Calculated properties

Q: What does transition-state theory on optB88-vdW//r2SCAN+rVV10 give for (1-ethyl-1,4-cyclohexadiene)(ethylbenzene)ruthenium adsorbed on a full inhibitor layer of trimethoxy(propyl)silane (bound by Si(nPr)(OMe)3 + H* → SiC5H13O2* + CH4O; 2.8 per nm²) on amorphous SiO2 with 4.1 OH per nm² (1.45 nm² cell, gas at 10 Pa) (remark: not checked against measurements; crowded by its periodic images; one patch of a glass that a learned potential made; the slab has a lower form; with estimated vibrations)?
A: The log10 of the equilibrium fractional coverage by the intact molecule, ignoring reactions (250 °C) is -7.3.

Task: estimate the transition-state theory on r2SCAN+rVV10 result for bis(ethylcyclopentadienyl)ruthenium adsorbed on a full inhibitor layer of N,N-dimethylaniline (bound by PhNMe2 → C8H10N* + ½ H2; 1.9 per nm²), less one molecule per cell, on clean ruthenium (0001) surface (1.57 nm² surface unit cell, gas-phase pressure of 10 Pa) (remark: not checked against measurements; with estimated vibrations).
Answer: log10 of the equilibrium fractional coverage by the intact molecule, ignoring reactions (250 °C) -4.1

Q: What does transition-state theory on optB88-vdW//r2SCAN+rVV10 give for MoO2Cl2 adsorbed on a full inhibitor layer of hexafluoroacetylacetone (enol) (bound by Hhfac → C5HO2F6* + ½ H2; 2.8 per nm²) on clean TiN (100) facet (1.78 nm² surface unit cell, gas-phase pressure of 10 Pa) (remark: not checked against measurements; its electronic state is in doubt; with estimated vibrations)?
A: The log10 of the equilibrium fractional coverage by the intact molecule, ignoring reactions (400 °C) is -10.0.

Task: estimate the transition-state theory on r2SCAN+rVV10 result for tricarbonyl(trimethylenemethane)ruthenium adsorbed on a full inhibitor layer of ethanol (bound by EtOH → C2H5O* + ½ H2; 5.9 per nm²), less one molecule per cell, on bare Mo(110) (1.54 nm² cell, gas at 10 Pa) (remark: not checked against measurements; it binds more strongly between the inhibitors; the reference layer relaxed to a lower form; with estimated vibrations).
Answer: log10 of the equilibrium fractional coverage by the intact molecule, ignoring reactions (250 °C) -10.6

Q: What does transition-state theory on HSE06-D3(BJ)//r2SCAN+rVV10 give for tetrakis(tert-butoxo)hafnium adsorbed on a full inhibitor layer of acetic acid (bound by AcOH + OH* → C2H3O2* + H2O; 6.7 per nm²) on amorphous HfO2 with 6.7 OH per nm² (1.19 nm² cell, gas at 10 Pa) (remark: not checked against measurements; crowded by its periodic images; one patch of a glass that a learned potential made; with estimated vibrations)?
A: The log10 of the equilibrium fractional coverage by the intact molecule, ignoring reactions (250 °C) is -9.0.

Q: What does transition-state theory on rev-vdW-DF2//r2SCAN+rVV10 give for MoO2Cl2 adsorbed on clean NiAl (110) facet (0.92 nm² surface unit cell, gas-phase pressure of 10 Pa) (remark: not checked against measurements; a structure isn't fully relaxed)?
A: The log10 of the equilibrium fractional coverage by the intact molecule, ignoring reactions (250 °C) is 0.0.

Task: estimate the transition-state theory on optB88-vdW//r2SCAN+rVV10 result for tricarbonyl(trimethylenemethane)ruthenium adsorbed on clean cobalt (0001) surface (0.84 nm² surface unit cell, gas-phase pressure of 10 Pa) (remark: not checked against measurements; the adsorbed molecule has a nearly broken bond).
Answer: log10 of the equilibrium fractional coverage by the intact molecule, ignoring reactions (250 °C) 0.0

Task: estimate the transition-state theory on r2SCAN+rVV10 result for RuO4 adsorbed on a full inhibitor layer of CF3COOH (bound by CF3COOH + NH2* → C2O2F3* + NH3; 3.4 per nm²), less one molecule per cell, on a-Si3N4 slab terminated by NH2 (4.3 nm⁻²) and NH (4.3 nm⁻²) (1.16 nm² surface unit cell, gas-phase pressure of 10 Pa) (remark: not checked against measurements; one patch of a glass that a learned potential made; the slab has a lower form; with estimated vibrations).
Answer: log10 of the equilibrium fractional coverage by the intact molecule, ignoring reactions (250 °C) -6.3

Q: What does transition-state theory on r2SCAN+rVV10 give for MoO2Cl2 adsorbed on a full inhibitor layer of (dimethylamino)trimethylsilane (bound by SiMe3(NMe2) + H* → SiC3H9* + C2H7N; 3.4 per nm²), less one molecule per cell, on amorphous TiO2 surface with an OH density of 4.1 nm⁻² (1.46 nm² surface unit cell, gas-phase pressure of 10 Pa) (remark: not checked against measurements; one patch of a glass that a learned potential made; with estimated vibrations)?
A: The log10 of the equilibrium fractional coverage by the intact molecule, ignoring reactions (400 °C) is -8.2.

Task: estimate the transition-state theory on rev-vdW-DF2//r2SCAN+rVV10 result for HfCl4 adsorbed on a full inhibitor layer of ethanol (bound by EtOH + OH* → C2H5O* + H2O; 4.5 per nm²), less one molecule per cell, on hydroxylated monoclinic ZrO2 (-111) surface with a bridging OH density of 4.5 nm⁻² (1.33 nm² surface unit cell, gas-phase pressure of 10 Pa) (remark: not checked against measurements; with estimated vibrations).
Answer: log10 of the equilibrium fractional coverage by the intact molecule, ignoring reactions (250 °C) 0.0

Q: What does transition-state theory on rev-vdW-DF2//r2SCAN+rVV10 give for aniline adsorbed on silicon (100)-(2×1) surface in which every dimer carries one NH2 group and one hydrogen atom (NH2 always on the same side of the row) (1.18 nm² surface unit cell, gas-phase pressure of 10 Pa) (remark: not checked against measurements)?
A: The log10 of the equilibrium fractional coverage by the intact molecule, ignoring reactions (250 °C) is -7.4.

Task: estimate the transition-state theory on ωB97M-V//r2SCAN+rVV10 result for MoO2Cl2 adsorbed on a full inhibitor layer of acetic acid (bound by AcOH + OH* → C2H3O2* + H2O; 3.4 per nm²), less one molecule per cell, on amorphous WO3 with 4.1 OH per nm² (a model of tungsten's native oxide) (1.46 nm² cell, gas at 10 Pa) (remark: not checked against measurements; one patch of a glass that a learned potential made; with estimated vibrations).
Answer: log10 of the equilibrium fractional coverage by the intact molecule, ignoring reactions (400 °C) -7.3

Q: What does transition-state theory on rev-vdW-DF2//r2SCAN+rVV10 give for pyridine adsorbed on Cu2O(100) with 5.6 bridging OH per 100 Å² (model for the native oxide on copper) (1.43 nm² surface unit cell, gas-phase pressure of 10 Pa) (remark: not checked against measurements)?
A: The log10 of the equilibrium fractional coverage by the intact molecule, ignoring reactions (250 °C) is -6.5.

Task: estimate the transition-state theory on HSE06-D3(BJ)//r2SCAN+rVV10 result for bis(ethylcyclopentadienyl)ruthenium adsorbed on a full inhibitor layer of butanethiol (bound by BuSH + OH* → C4H9S* + H2O; 5.7 per nm²), less one molecule per cell, on (0001) surface of wurtzite CoO bearing 5.7 bridging OH groups per square nanometre, representing cobalt native oxide (1.40 nm² surface unit cell, gas-phase pressure of 10 Pa) (remark: not checked against measurements; with estimated vibrations).
Answer: log10 of the equilibrium fractional coverage by the intact molecule, ignoring reactions (250 °C) -9.6

Q: What does transition-state theory on r2SCAN+rVV10 give for H2 adsorbed on a full inhibitor layer of hexafluoroacetylacetone (enol) (bound by Hhfac → C5HO2F6* + ½ H2; 2.0 per nm²) on clean tungsten (110) surface (1.48 nm² surface unit cell, gas-phase pressure of 10 Pa) (remark: this method missed its lab check on layers' densities and losses; the adsorbed molecule has a nearly broken bond)?
A: The log10 of the equilibrium fractional coverage by the intact molecule, ignoring reactions (250 °C) is -4.1.

Task: estimate the transition-state theory on HSE06-D3(BJ)//r2SCAN+rVV10 result for MoO2Cl2 adsorbed on a full inhibitor layer of butyltrihydroxysilane (bound by Si(nBu)(OH)3 + OH* → SiC4H11O3* + H2O; 3.6 per nm²) on amorphous Al2O3 surface with an OH density of 7.2 nm⁻² (1.11 nm² surface unit cell, gas-phase pressure of 10 Pa) (remark: not checked against measurements; one patch of a glass that a learned potential made; the slab has a lower form; with estimated vibrations).
Answer: log10 of the equilibrium fractional coverage by the intact molecule, ignoring reactions (400 °C) -7.5

Q: What does transition-state theory on optB88-vdW//r2SCAN+rVV10 give for tetrakis(dimethylamido)hafnium adsorbed on a full inhibitor layer of trimethoxy(propyl)silane (bound by Si(nPr)(OMe)3 → SiC5H13O2* + CH3O*; 1.3 per nm²) on clean C54-TiSi2(001) (1.57 nm² surface unit cell, gas-phase pressure of 10 Pa) (remark: not checked against measurements; the slab has a lower form; with estimated vibrations)?
A: The log10 of the equilibrium fractional coverage by the intact molecule, ignoring reactions (250 °C) is -6.3.

Q: What does transition-state theory on optB88-vdW//r2SCAN+rVV10 give for bis(ethylcyclopentadienyl)ruthenium adsorbed on a full inhibitor layer of CF3COOH (bound by CF3COOH → C2O2F3* + ½ H2; 6.1 per nm²) on clean copper (111) surface (1.48 nm² surface unit cell, gas-phase pressure of 10 Pa) (remark: not checked against measurements; the adsorbed precursor is ionized, so this holds only at about one per cell; with estimated vibrations)?
A: The log10 of the equilibrium fractional coverage by the intact molecule, ignoring reactions (250 °C) is -3.4.

Task: estimate the transition-state theory on rev-vdW-DF2//r2SCAN+rVV10 result for H2O adsorbed on a full inhibitor layer of (dimethylamino)trimethylsilane (bound by SiMe3(NMe2) + H* → SiC3H9* + C2H7N; 2.7 per nm²) on amorphous MoO3 with 4.1 OH per nm² (a model of molybdenum's native oxide) (1.46 nm² cell, gas at 10 Pa) (remark: r2SCAN+rVV10 missed its lab check on layers' densities and losses; one patch of a glass that a learned potential made).
Answer: log10 of the equilibrium fractional coverage by the intact molecule, ignoring reactions (250 °C) -8.8